Calculated properties

formula & symmetry & case & functional & remark & formation energy [eV per atom] \\
\hline
trigonal ordered Sn$_{0.5}$Si$_{0.5}$C & P3m1, #156 & P3m1-ordered, unlike-pair fraction 38% & GGA-PBEsol & - & 0.40 \\
orthorhombic PbFeNb$_2$O$_7$ & Cmc2$_1$, #36 & - & PBE+U & - & -2.46 \\
cubic CdTaO$_3$ & Pm$\bar{3}$m, #221 & - & GGA-PBE & - & -1.99 \\
monoclinic Ta$_2$TiCN$_2$ & Pm, #6 & - & WC & doubtful: it includes the strain energy of another functional's geometry & -1.18 \\
rhombohedral ordered GeS$_{0.6}$Te$_{0.4}$ & R$\bar{3}$m, #166 & - & SevenNet-l3i5 (machine-learned potential) & - & -0.12 \\
WSTe & R3m & - & PBE+D3(BJ) & - & -0.46 \\
orthorhombic TiGeSi & Fdd2, #43 & - & r2SCAN+rVV10 & doubtful: it includes the strain energy of another functional's geometry & -0.46 \\
cubic ordered ZnTe$_{0.25}$Se$_{0.75}$ & P$\bar{4}$3m, #215 & - & PET-OMAD-S (machine-learned potential) & - & -0.59 \\
SnGe2Te3 & P4/mmm & - & GGA-PBE & doubtful: it includes the strain energy of another functional's geometry & -0.12 \\
orthorhombic SnGeO$_2$Se$_2$ & Cmmm, #65 & - & LDA & - & -0.76 \\
Eu2GeSe4 & P21 & - & PBE+U & - & -1.54 \\
Sr2ZrRuO6 & C2/m & - & GGA-PBE & - & -2.57 \\
tetragonal V$_3$AsP & P4/m, #83 & - & GGA-PBE & - & -0.67 \\
orthorhombic HfSn$_2$SiO$_8$ & Cmmm, #65 & - & GGA-PBE & doubtful: it includes the strain energy of another functional's geometry & -2.20 \\
tetragonal ordered Sn$_{0.75}$Ge$_{0.25}$Se & I4/mmm, #139 & - & WC & doubtful: it includes the strain energy of another functional's geometry & -0.37 \\
rhombohedral KLiTaNbO$_6$ & R3, #146 & - & r²SCAN & doubtful: it includes the strain energy of another functional's geometry & -2.84 \\
cubic TaNiSi & F$\bar{4}$3m, #216 & - & GGA-PBE & - & -0.33 \\
Al2PCl & R-3m & - & GGA-PBEsol & - & -0.34 \\
Hf4SSe7 & P3m1 & - & rev-vdW-DF2 & - & -1.39 \\
rhombohedral Hf$_2$CO & R$\bar{3}$m, #166 & - & GGA-PBEsol & - & -1.83 \\
orthorhombic Pb$_3$SnZr$_2$O$_9$ & Cmmm, #65 & - & GGA-PBEsol & - & -2.19 \\
tetragonal ordered Mn$_3$Ge$_{0.5}$Si$_{0.5}$ & P4/mmm, #123 & - & GGA-PBE & not the ground state & -0.13 \\
rhombohedral Fe$_2$Co$_4$InSb & R$\bar{3}$m, #166 & - & MACE-MPA-0 (machine-learned potential) & - & 0.05 \\
trigonal AlIn$_5$N$_6$ & P31m, #157 & - & SevenNet-l3i5 (machine-learned potential) & - & -0.18 \\